First-principles data

compound  symmetry  system  method  calculated band-gap energy [eV]
Heusler TiFe2Sn  Fm-3m  -2.4% biaxial strain in the (001) plane, other dimensions held  DFT (PBEsol)  0.0